First-principles data

1. LiBaInCl6 (P312), neutral Cl interstitial, 27-atom cell, from the pure elements: HSE06 formation energy 1.03 eV
2. CuC2N3 (Cmcm), Pt substituting for Cu, 1 in 6: MVS (remark: doubtful) total spin magnetic moment of the cell 0.114 μB, maximum local spin moment 0.062 μB